1. LiLuScTaO$_6$ (space group Pm): G₀W₀@r2SCAN, before the exciton calculated G0W0 band gap without excitonic effects 6.34 eV
2. SrSiF6·2H2O (space group C2/m): G₀W₀@r2SCAN, before the exciton calculated G0W0 band gap without excitonic effects 10.70 eV
3. Rb$_3$K(BF$_4$)$_4$ (space group Pm): G₀W₀@r2SCAN, before the exciton calculated G0W0 band gap without excitonic effects 13.50 eV
4. ferroelectric tin thiohypodiphosphate: G₀W₀@r2SCAN, before the exciton calculated G0W0 band gap without excitonic effects 3.26 eV
5. LiI (space group Fm-3m): G₀W₀@r2SCAN, before the exciton calculated G0W0 band gap without excitonic effects 6.44 eV
6. LiMgVO$_4$ (space group Cmcm): G₀W₀@r2SCAN, before the exciton calculated G0W0 band gap without excitonic effects 6.01 eV
7. K$_2$Ba$_3$Pd$_4$O$_8$ (space group Pm): G₀W₀@r2SCAN, before the exciton calculated G0W0 band gap without excitonic effects 3.45 eV
8. C$_{16}$H$_2$O$_6$N$_{16}$Se$_{18}$S$_2$ (space group P$\bar{1}$): G₀W₀@r2SCAN, before the exciton calculated G0W0 band gap without excitonic effects 2.53 eV
9. C28H30O2N8Se8S4 (space group P-1): G₀W₀@r2SCAN, before the exciton calculated G0W0 band gap without excitonic effects 3.40 eV
10. NaScGeS4 (space group Pnma): G₀W₀@r2SCAN, before the exciton calculated G0W0 band gap without excitonic effects 3.12 eV
11. RbSc(CO$_3$)$_2$ (space group C2/c): G₀W₀@r2SCAN, before the exciton calculated G0W0 band gap without excitonic effects 7.35 eV
12. Cs$_4$Mg$_3$F$_{10}$ (space group Cmce): G₀W₀@r2SCAN, before the exciton calculated G0W0 band gap without excitonic effects 10.84 eV
13. magnesium hexafluorosilicate (MgSiF$_6$) (space group P$\bar{3}$1c): G₀W₀@r2SCAN, before the exciton calculated G0W0 band gap without excitonic effects 13.75 eV
14. palmierite-type strontium orthovanadate: G₀W₀@r2SCAN, before the exciton calculated G0W0 band gap without excitonic effects 6.15 eV
15. ilmenite-type sodium niobate (space group R$\bar{3}$): G₀W₀@r2SCAN, before the exciton calculated G0W0 band gap without excitonic effects 6.34 eV
16. strontium tetraborate (SrB$_4$O$_7$) (space group P4$_1$2$_1$2): G₀W₀@r2SCAN, before the exciton calculated G0W0 band gap without excitonic effects 10.74 eV